Computed values

formula & space group & theory & result \\
\hline
rhombohedral CdSn$_{3}$S$_{4}$ & R$\bar{3}$m, rhombohedral & HSE06 & computed band gap 0.29 eV \\
tetragonal Cd$_{2}$GeO$_{4}$ & I4/mmm, tetragonal & LDA & E$_{onset}$ (α = 10 μm⁻¹) 2.563 eV; 589 nm reflectivity 19.07 %; index of refraction n for 589 nm light 2.519; extinction coefficient k at 589 nm 0.261; index of refraction n for 193 nm light 2.325; extinction coefficient k at 193 nm 0.898 \\